Formula	Space group	Case	Functional	CBM depth below vacuum [eV]
ordered Ga0.5In0.5As0.5Sb0.5(11-20) surface	P3m1, No. 156	film thickness 4.3 Å	DFT-PBE	3.47